DFT results

Compound; Symmetry; Method; Remark; Enthalpy of formation [eV atom⁻¹]
MgCd5S4TeSe; Cm; DFT (r2SCAN); -; -0.87
Pd4Pt2Ge3; Amm2, orthorhombic; DFT (LDA); -; -0.53
L21 TiRu2Al; -; mBEEF; -; -0.90
LaMn2Sb2; P-3m1, trigonal; DFT-PBEsol; -; -0.28
Ga7P3Bi2Sb2; R3m; DFT-PBEsol; -; -0.09
Rb6ICl5; P-62m, hexagonal; DFT-PBEsol; -; -1.90
TiHfTaSe6; P3m1, trigonal; DFT (r2SCAN); doubtful: it includes the strain energy of another functional's geometry; -1.23
InGa5N5Sb; P3m1, trigonal; DFT-PBEsol; -; -0.26
TiIrAl; P-62m, hexagonal; DFT (r2SCAN); -; -0.95
TiAgAl2; Fm-3m, cubic; RPA@PBEsol; doubtful: it includes the strain energy of another functional's geometry; -0.06
Zr3MoC2N2; P-6m2, hexagonal; rev-vdW-DF2; -; -1.22
MgPb3S2Se2; R-3m, rhombohedral; r2SCAN+SOC; doubtful: it includes the strain energy of another functional's geometry; -0.77
Cr3Co; Pmmm, orthorhombic; DFT-PBEsol; -; 0.20
CsRbLi4Br6; C2/m, monoclinic; hybrid DFT (HSE06); doubtful: it includes the strain energy of another functional's geometry; -1.79
ZrTiVSi6; Cm; N12; -; -0.61
Sn3Pb3S2Se4; C2, monoclinic; DFT (r2SCAN); -; -0.54
Ba2CdO3; Immm, orthorhombic; DFT (r2SCAN); -; -2.18
FeCo3Mn4; Im-3m, cubic; PET-OMat-S (machine-learned potential); -; -0.01
MgHg2MnTe4; P-4m2, tetragonal; PET-OMat-S (machine-learned potential); not the ground state; -0.33
ScPdNi4; F-43m; r2SCAN+rVV10; -; -0.36
AgRhS2; R-3m, rhombohedral; RPA@r2SCAN; -; -0.46
KAgNaIrH6; F-43m, cubic; DFT-PBEsol; -; -0.16
Zn3InAlS6; R3m, rhombohedral; rev-vdW-DF2; doubtful: it includes the strain energy of another functional's geometry; -0.82
HfNiP; P-6m2, hexagonal; rSCAN; -; -1.18